First-principles data

According to optB88-vdW, a thin (10-10)-oriented layer of SnCu (thickness ≈ 7 Å, Al substituted for the outermost Sn) has a workfunction of 4.33 eV.
According to DFT-PBE, the orthorhombic PtNiSi$_2$ (010) surface [Pmc2$_1$] (17.6 Å thin film) has a workfunction of 4.69 eV.
At the DFT-PBE level, Cl substituting for Se (site 1 of 4) in a sheet of Sb3GaSe4Te2 (1 in 8) (remark: doubtful: the run may have ended in a false, metastable or unconverged electronic or spin state) shows a workfunction of 4.28 eV.
At the DFT (LDA) level, a thin (100)-oriented layer of CaSi (calcium monosilicide) (thickness ≈ 11 Å, Y substituted for the outermost Ca) shows a workfunction of 3.94 eV.
According to DFT (LDA), the tetragonal HfTiN$_2$ (110) surface [P4/mmm] (8.7 Å thin film) has a workfunction of 2.67 eV.
At the DFT-PBEsol level, an ultrathin sheet of TiSnSSe$_3$ (remark: doubtful) shows a workfunction of 5.82 eV.
According to DFT-PBEsol, the hexagonal RhCo (11-20) surface [P-6m2] (5.2 Å thin film) has a workfunction of 4.68 eV.
At the DFT-r2SCAN level, the hexagonal Zr$_3$Ru$_3$VSi$_2$ (10-10) surface [P-62m] (5.7 Å thin film) shows a workfunction of 3.61 eV.
At the DFT-PBE level, the (11-20) surface of RhPt [R-3m] (9.5 Å film) shows a workfunction of 4.92 eV.
At the DFT-PBEsol level, the (0001) surface of C40 TaSi2 [P6222] (10.9 Å film) shows a workfunction of 4.24 eV. As measured, TaSi2 (P6222) has a work function of 4.71 eV (298 K).
According to DFT-PBE, the orthorhombic WMoSi$_4$ (100) surface [Cmmm] (11.2 Å thin film) has a workfunction of 4.22 eV.
At the DFT-PBE level, the (100) surface of NbWCr2N2 [P4/nmm] (7.5 Å film) (remark: doubtful) shows a workfunction of 4.28 eV.
According to DFT (LDA), the orthorhombic CuAuTe (010) surface [Cmcm] (17.7 Å thin film) has a workfunction of 4.38 eV.
According to AM05, the rocksalt zirconium nitride (110) surface (9.6 Å thin film) has a workfunction of 2.08 eV. As measured, ZrN (Fm-3m) has a work function of 3.9 eV.
According to DFT-PBEsol, the (0001) surface of Ga13C2 [R-3m] (11.9 Å film) has a workfunction of 3.79 eV.
According to WC, the (110) facet of osbornite (titanium nitride) (10.4 Å thin film) has a workfunction of 2.86 eV. As measured, TiN (Fm-3m) has a work function of 4.7 eV.
According to r²SCAN+D3(BJ)-ATM, an ultrathin sheet of monoclinic MoReS$_4$ [C2/m] (thickness of 5 layers) has a workfunction of 4.56 eV.
According to r²SCAN+SOC, the Heusler TiRu$_2$Al (110) surface [Fm-3m] (17.0 Å thin film) has a workfunction of 4.61 eV.
At the DFT-r2SCAN level, the trigonal VMoN$_2$ (10-10) surface [P-3m1] (4.8 Å thin film) shows a workfunction of 4.59 eV.
At the DFT-PBEsol level, phosphorus on the selenium site (P$_{\mathrm{Se}}$) (next to 3 Ti) in a sheet of TaTi$_2$Se$_6$ (P doping level: 16.7%) shows a workfunction of 5.26 eV.
According to r²SCAN+rVV10, a sheet of HfSeTe [Cm] (1 layer) has a workfunction of 4.88 eV.
At the DFT-PBEsol level, a sheet of Sn3H (with Br for the outermost H) shows a workfunction of 5.48 eV.
According to DFT-PBEsol, a (010) film of TaMo (about 14 Å thick ({110} on the underlying cubic axes), with Ti for the outermost Ta) has a workfunction of 4.58 eV.
At the DFT-PBEsol level, the α-zirconium (0001) surface (15.4 Å thin film) shows a workfunction of 4.29 eV. Experiment gives Zr (P63/mmc) a work function of 4 eV (approximate mid-value of reported values).
At the r²SCAN+rVV10 level, the (100) surface of LaPd2Sb2 [P4/nmm] (4.6 Å film) shows a workfunction of 4.37 eV.
At the DFT-PBEsol level, the tetragonal WMoGeSi$_3$ (110) surface [P4mm] (4.6 Å thin film) shows a workfunction of 4.55 eV.
According to DFT-r2SCAN, the monoclinic MnFe$_6$ (100) surface [C2/m] (4.4 Å thin film) has a workfunction of 4.24 eV.
At the DFT-PBE level, the (001) facet of orthorhombic FeSb$_2$ (iron diantimonide) [Pnnm] (8.3 Å thin film) shows a workfunction of 4.29 eV.
At the DFT (LDA) level, the monoclinic Pt$_2$GeSi (010) surface [P2$_1$/m] (5.5 Å thin film) shows a workfunction of 5.03 eV.
At the DFT-PBEsol level, the tetragonal Na$_3$In (100) surface [I4/mmm] (7.3 Å thin film) shows a workfunction of 2.82 eV.
According to DFT-PBE, the tetragonal PdAuCu$_2$Sn$_2$ (100) surface [I4mm] (8.0 Å thin film) has a workfunction of 4.51 eV.
According to DFT-PBEsol, a thin (001)-oriented layer of WGeSi (t$_{film}$ ≈ 12 Å, surface ∥ parent {110}_tet, Hf replacing the outermost Ge) has a workfunction of 3.66 eV.